First-principles data

Compound; Symmetry; System; Functional; Result; expt.
ordered P2Se0.75S0.25; Cm; -; r2SCAN+rVV10; formation energy from the elements -0.04 eV per atom; -
Ag2BeBr2I2; Fmm2; -; PET-OMAD-S (machine-learned potential); formation energy from the elements -0.59 eV per atom; -
SiO2; P21/c; -; r2SCAN+D3(BJ)-ATM; "lowest optical-branch frequency at the BZ center (negative for an imaginary mode) 52.63 1/cm; relative permittivity εr (electronic contribution, averaged over directions) 2.269; long-wavelength index of refraction (isotropic average) 1.506"; "SiO2 (amorphous): electronic permittivity = 2.15 (high-frequency dielectric constant); SiO2 (amorphous, fused silica): refractive index = 1.45 (visible)"
ordered GaAs0.4Sb0.6; Imm2; in the Al5As2Sb3 lattice; PET-OMat-S (machine-learned potential); lowest optical-branch frequency at the BZ center (negative for an imaginary mode) 46.03 1/cm; -
KScO2; P63/mmc; -; DD-RSH-CAM; computed min. direct gap 7.573 eV; -
Al7N2P5; R3m; -; DFT-PBEsol; "polycrystalline shear modulus in the Voigt-Reuss-Hill approximation 44.79 GPa; polycrystalline Young's modulus (Hill) 116.9 GPa; C11 154.2 GPa; C12 70.00 GPa; C13 59.33 GPa"; -
MoNi3Al2; P4/mmm; -; PET-OMat-S (machine-learned potential); volume 12.4 Å^3/atom; -
ordered CdS0.75Se0.25; I4/mmm; -; r2SCAN+SOC; formation energy from the elements -0.71 eV per atom; -